Calculated properties

crystal & symmetry & case & functional & CBM effective mass [mₑ] \\
\hline
ordered MgS0.5Te0.5 & P4/mmm & 8 GPa & r²SCAN & 0.28 \\